DFT results

Compound  System  Method  Remark  Effective migration barrier over 10 Å, measured from the lowest site [eV]
interstitial Mo atom in organosilicate glass (SiCOH) with CH3:Si = 1:1  charge state +1, averaged over cells  DD-PBE0 on r2SCAN geometries  not checked against measurements; the glass is a bond-switching model; a saddle is unconfirmed  1.37
single Sr atom inserted into an amorphous SiCN:H network with 39 at.% H  charge state 0, averaged over cells  HSE06 on r2SCAN geometries  not checked against measurements; the glass is a bond-switching model; a lower path may be missing  2.64
an extra Sb atom in amorphous Al2O3  charge +1, mean over cells  HSE06 on r2SCAN geometries  not checked against measurements; a learned potential made the glass; a lower path may be missing  4.53
interstitial Ir in amorphous Al2O3  charge state +1, averaged over cells  r²SCAN  not checked against measurements; a learned potential made the glass; a lower path may be missing; a saddle is unconfirmed  3.34